DFT results

[DFT (r2SCAN)] Ca2Ir2Ni (Immm): volume per atom = 19.8 A^3/atom